Calculated properties

Compound & Symmetry & Theory & Result \\
\hline
hexagonal lanthanum cobalt aluminum germanide La₃CoAl₃Ge₂ & P6̄2m, no. 189 & r²SCAN & lanthanum 5d occupation number per atom 2.3; band center ε_5d − EF of occupied La states -2.36 eV; lanthanum 4f occupation number per atom 0.2; band center ε_4f − EF of occupied La states -1.68 eV; cobalt 3d occupation number per atom 7.8; band center ε_3d − EF of occupied Co states -1.81 eV \\
monoclinic V₃O₄F₂ & Pc, no. 7 & r²SCAN+U & vanadium 3d occupation number per atom 3.0; occupied V 3d band centre relative to the VBM -2.93 eV; oxygen 2p occupation number per atom 4.9; occupied O 2p band centre relative to the VBM -4.39 eV; fluorine 2p occupation number per atom 5.6; occupied F 2p band centre relative to the VBM -6.47 eV \\
monoclinic cobalt tantalum telluride Co₂TaTe₆ & C2/m, no. 12 & r²SCAN+rVV10 & cobalt 3d occupation number per atom 8.0; band center ε_3d − EF of occupied Co states -1.94 eV; tantalum 5d occupation number per atom 4.1; band center ε_5d − EF of occupied Ta states -3.01 eV; tellurium 5s occupation number per atom 1.9; band center ε_5s − EF of occupied Te states -11.64 eV \\
triclinic C₁₂H₉BrN₂O & P1̄, no. 2 & r²SCAN+rVV10 & carbon 2p occupation number per atom 2.7; occupied C 2p band centre relative to the VBM -5.17 eV; hydrogen 1s occupation number per atom 0.7; occupied H 1s band centre relative to the VBM -6.30 eV; oxygen 2p occupation number per atom 4.7; occupied O 2p band centre relative to the VBM -3.22 eV \\
rhombohedral Ce-U-Os compound Ce₂UOs₃ & R3̄m, no. 166 & r²SCAN & cerium 5d occupation number per atom 2.4; band center ε_5d − EF of occupied Ce states -2.61 eV; cerium 4f occupation number per atom 1.1; band center ε_4f − EF of occupied Ce states -0.96 eV; uranium 6d occupation number per atom 3.4; band center ε_6d − EF of occupied U states -3.25 eV \\
triclinic C₁₂H₂₃PSe & P1̄, no. 2 & r²SCAN+rVV10 & carbon 2p occupation number per atom 3.3; hydrogen 1s occupation number per atom 0.7; occupied H 1s band centre relative to the VBM -5.27 eV; phosphorus 3p occupation number per atom 2.7; selenium 4p occupation number per atom 4.7; occupied Se 4p band centre relative to the VBM -0.82 eV \\
rhombohedral magnesium hafnium phosphide MgHfP₂ & R3̄m, no. 166 & r²SCAN & hafnium 5d occupation number per atom 2.8; phosphorus 3p occupation number per atom 4.3; band center ε_3p − EF of occupied P states -2.95 eV \\
monoclinic Ti-Ir-In compound Ti₄IrIn & C2/m, no. 12 & r²SCAN & titanium 3d occupation number per atom 2.9; band center ε_3d − EF of occupied Ti states -1.61 eV; iridium 5d occupation number per atom 8.0; band center ε_5d − EF of occupied Ir states -3.63 eV; indium 5s occupation number per atom 1.2; band center ε_5s − EF of occupied In states -6.47 eV \\
orthorhombic barium aluminum germanide Ba₃AlGe₃ & Imm2, no. 44 & r²SCAN & germanium 4p occupation number per atom 3.5; band center ε_4p − EF of occupied Ge states -2.38 eV \\
orthorhombic phosphorus trichloride & Pnma, no. 62 & r²SCAN+rVV10 & phosphorus 3p occupation number per atom 2.5; chlorine 3p occupation number per atom 5.3; occupied Cl 3p band centre relative to the VBM -2.73 eV \\
hexagonal Sc₄C₂BiSb & P6̄m2, no. 187 & r²SCAN & scandium 3d occupation number per atom 1.8; carbon 2p occupation number per atom 3.5; band center ε_2p − EF of occupied C states -2.32 eV; bismuth 6s occupation number per atom 1.8; band center ε_6s − EF of occupied Bi states -11.45 eV; bismuth 6p occupation number per atom 3.6 \\
Cs3Cd(NO3)I4 & Pnma & r²SCAN+rVV10 & iodine 5p occupation number per atom 5.6; occupied I 5p band centre relative to the VBM -0.90 eV; oxygen 2p occupation number per atom 4.5; occupied O 2p band centre relative to the VBM -3.36 eV \\
YCd4O(BO3)3 & Cm & r²SCAN & oxygen 2p occupation number per atom 5.1; occupied O 2p band centre relative to the VBM -2.79 eV \\
monoclinic Rb₂HAsO₄·2H₂O & P2₁/c, no. 14 & r²SCAN & rubidium 4p occupation number per atom 6.0; occupied Rb 4p band centre relative to the VBM -8.42 eV; hydrogen 1s occupation number per atom 0.4; occupied H 1s band centre relative to the VBM -6.07 eV; arsenic 4s occupation number per atom 0.5; occupied As 4s band centre relative to the VBM -7.80 eV \\
tetragonal sodium plutonium fluoride NaPuF₄ & P4/mmm, no. 123 & r²SCAN+U & plutonium 6d occupation number per atom 0.9; occupied Pu 6d band centre relative to the VBM -6.16 eV; plutonium 5f occupation number per atom 5.2; occupied Pu 5f band centre relative to the VBM -0.58 eV; fluorine 2p occupation number per atom 5.6; occupied F 2p band centre relative to the VBM -5.38 eV \\
rhombohedral Ca-Sc-Pd-Ga compound CaSc₂Pd₄Ga & R3̄m, no. 166 & r²SCAN & gallium 4p occupation number per atom 2.6; band center ε_4p − EF of occupied Ga states -3.11 eV \\
cubic V-Mn-Ru compound V₂MnRu & Fm3̄m, no. 225 & r²SCAN & vanadium 3d occupation number per atom 3.9; band center ε_3d − EF of occupied V states -2.46 eV; manganese 3d occupation number per atom 5.7; band center ε_3d − EF of occupied Mn states -2.86 eV; ruthenium 4d occupation number per atom 7.3; band center ε_4d − EF of occupied Ru states -3.60 eV \\
tetragonal ordered SrPd₂Sb₁.₅As₀.₅ & P4̄m2, no. 115 & r²SCAN & arsenic 4s occupation number per atom 1.8; band center ε_4s − EF of occupied As states -10.87 eV; arsenic 4p occupation number per atom 3.7; band center ε_4p − EF of occupied As states -3.36 eV \\
NaMn2Cl5 & Cmcm & r²SCAN+U+rVV10 & manganese 3d occupation number per atom 5.2; occupied Mn 3d band centre relative to the VBM -2.46 eV; chlorine 3p occupation number per atom 5.7; occupied Cl 3p band centre relative to the VBM -1.83 eV \\
monoclinic ordered In₂Se₂.₅S₀.₅ & C2/m, no. 12 & r²SCAN+rVV10 & indium 5s occupation number per atom 1.0; band center ε_5s − EF of occupied In states -5.89 eV; indium 5p occupation number per atom 1.6; selenium 4p occupation number per atom 4.5; band center ε_4p − EF of occupied Se states -2.26 eV; sulfur 3p occupation number per atom 4.7 \\
monoclinic zirconium vanadium palladium arsenide Zr₂VPd₄As₄ & Pm, no. 6 & r²SCAN & arsenic 4s occupation number per atom 1.6; band center ε_4s − EF of occupied As states -11.89 eV; arsenic 4p occupation number per atom 3.7; band center ε_4p − EF of occupied As states -4.00 eV \\
triclinic TeSeF & P1̄, no. 2 & r²SCAN+rVV10 & tellurium 5s occupation number per atom 1.9; band center ε_5s − EF of occupied Te states -11.54 eV; tellurium 5p occupation number per atom 2.9; band center ε_5p − EF of occupied Te states -4.38 eV; selenium 4p occupation number per atom 4.2; band center ε_4p − EF of occupied Se states -3.09 eV \\
orthorhombic scandium gallium telluride Sc₄GaTe & Pnma, no. 62 & r²SCAN & tellurium 5s occupation number per atom 1.7; band center ε_5s − EF of occupied Te states -12.74 eV; tellurium 5p occupation number per atom 4.6; band center ε_5p − EF of occupied Te states -4.55 eV \\
triclinic Se₂S & P1, no. 1 & r²SCAN+rVV10 & selenium 4p occupation number per atom 4.0; occupied Se 4p band centre relative to the VBM -3.10 eV; sulfur 3p occupation number per atom 4.2; occupied S 3p band centre relative to the VBM -3.47 eV \\